Calculated properties

r2SCAN predicts that BaMn2C2 (I4/mmm) has a magnetization M of 0.58 μ_B/atom.
r2SCAN predicts that D019 Fe3Ga has a magnetization M of 1.77 μ_B/atom.
WC predicts that the (010) surface of Mn2Fe2Co (Fmmm) (3.9 Å film) has a magnetization M of 1.19 μ_B/atom.
r2SCAN gives monoclinic Co5Ni4CuAg2 (Cm, #8) a magnetization M of 1.01 μ_B/atom.
r2SCAN gives the (110) face of tetragonal RuIr4Co3 (P4/mmm, #123) (film 7.5 angstroms in thickness) (remark: doubtful) a magnetization M of 0.96 μ_B/atom.
BEEF-vdW gives cubic MnCu2Ga (Fm-3m, #225) a magnetization M of 0.88 μ_B/atom.
r2SCAN gives monoclinic FeCo2Pd3 (Cm, #8) a magnetization M of 1.30 μ_B/atom.
WC predicts that the (110) face of monoclinic LaCu2F6 (C2/m, #12) (film 3.7 angstroms in thickness) has a magnetization M of 0.11 μ_B/atom.
r2SCAN gives the (110) face of cubic TiCo2Si (Fm-3m, #225) (film 8.0 angstroms in thickness) a magnetization M of 0.32 μ_B/atom.
PBEsol gives monoclinic FeCuPd8Pt (Cm, #8) a magnetization M of 0.46 μ_B/atom.
LDA gives hexagonal MnCuGa (P6_3/mmc, #194) a magnetization M of 0.94 μ_B/atom.
OFR2 gives tetragonal Nb3Fe (P4/mmm, #123) a magnetization M of 0.13 μ_B/atom.